{"formula": "La3YO6", "sg": "Ia-3", "case": "Mg on La's site", "xc": "HSE", "remark": "further charges may be stable", "(+2/+1) thermodynamic transition level above the valence band edge [eV]": 0.95, "(+2/+1) thermodynamic transition level below the conduction band edge [eV]": 3.59, "(+1/-1) thermodynamic transition level above the valence band edge [eV]": 1.21, "(+1/-1) thermodynamic transition level below the conduction band edge [eV]": 3.32}